Crystal; Case; Method; Remark; Mean Br-Zn ICOHP (added Br bonded to 2 Zn) [eV]; Mean Br-Zn bond order ICOBI (added Br bonded to 2 Zn)
initially clean amorphous InGaZnO₄ after adsorption of 1.7 HBr/nm²; 1.16 nm² supercell; r2SCAN+rVV10; "a rebuilt layer, which a real surface needn't reach; from a provisional projection; one patch of a glass that a learned potential made"; -1.63; 0.27